orthorhombic Ba3SnTeS4 (Cmcm), electrons as charge carriers by r2SCAN + SOC -> Seebeck coefficient (1e+18 cm⁻³ doping, 300 K) -436 uV/K, Seebeck coefficient (1e+19 cm⁻³ doping, 300 K) -247 uV/K, Seebeck coefficient (1e+20 cm⁻³ doping, 300 K) -101 uV/K, Seebeck coefficient (1e+21 cm⁻³ doping, 300 K) -29 uV/K
Ti3SnO8 (P2) by DFT-r2SCAN -> elastic constant C46 -6.1 GPa
MgAgAs-type ErPtSb, hole-type charge carriers by r2SCAN + SOC (remark: The undoped crystal's own electrons and holes change the coefficient by 10 μV/K or more up to 10¹⁸ per cm³ at 300 K, up to 10¹⁹ at 600 K and up to 10¹⁹ at 900 K, and the second set's often at heavier doping and lower temperature too. Those values hang on the gap, and on giving electrons and holes the same relaxation time. In the DFT code and without spin-orbit coupling, HSE06 gives these bands a gap of 0.67 eV) -> peak relaxation-time-normalized power factor at room temperature 3.5 ×10¹⁰ W/(m K² s), peak relaxation-time-normalized power factor at 600 K 11 ×10¹⁰ W/(m K² s), peak relaxation-time-normalized power factor at 900 K 25 ×10¹⁰ W/(m K² s)
orthorhombic Y2WO6 (P212121) by DFT-r2SCAN (remark: without LO-TO splitting) -> highest phonon wavenumber at q = 0 (without LO–TO splitting) 843 cm⁻¹